First-principles data

Within r2SCAN+rVV10, a freestanding (111)-oriented Hf0.5Zr0.5O2 thin film 3 cation layers thick, cut from the ferroelectric orthorhombic Pca2_1 phase (spontaneous polarization along c, Hf/Zr/Hf/Zr plane sequence, 1 OH⁻/45 Å² added to the + face, 1 H⁺/45 Å² to the − face) (remark: the same calculation in HSE06 missed its lab check; sensitive to the arrangement of H; the k-mesh can miss a band edge) is found to have a bulk-based ionization potential (IP) of the positive polar face of 6.98 eV and an ionisation potential from the bulk valence band maximum at the negatively polarised face of 6.56 eV.
an M-phase (P21/c) HfO2 (100) film with 6 layers of metal ions and vacuum on both sides (2 O adsorbed as peroxide per 27 Å² cell on each surface) was studied in one-shot HSE06 on r2SCAN+rVV10 orbitals and geometries (remark: not checked against measurements; the k-mesh can miss a band edge), where its mean IE of the two faces equals 8.77 eV, its E_vac − E_CBM averaged over both faces equals 4.14 eV and its calculated energy gap (counting any surface states) equals 4.62 eV.
Within r2SCAN+rVV10, an M-phase (P21/c) ZrO2 (110) film with 8 layers of metal ions and vacuum on both sides (adsorbate-free (2 × 1) surface unit cell) (remark: the same calculation in HSE06 missed its lab check; the k-mesh can miss a band edge) is found to have a mean bulk-based ionization potential (IP) of the top and bottom surfaces of 6.08 eV.